Simulation summary

| compound | symmetry | case | functional | result |
|---|---|---|---|---|
| rhombohedral AlBN₂ | R3m | +0.75% uniaxial strain along [0001] | HSE | theoretical E_g^dir 5.175 eV |
| orthorhombic Sc₂ZrZnCu₂Al₃ | Amm2 | - | r2SCAN+SOC | theoretical E_gap 0.00 eV |
| orthorhombic Ta₆AgPd₃ | Amm2 | - | EAM (force field) | K_0 157 GPa |
| orthorhombic CaO₂ | Pna2₁ | - | r²SCAN | theoretical E_gap 4.21 eV |